tetragonal BeMgH4 in I41/amd, (321) surface / r2SCAN+rVV10 / surface energy 0.6 J/m²
orthorhombic ZrSc2N2 in Immm / r2SCAN / formation energy -1.7 eV per atom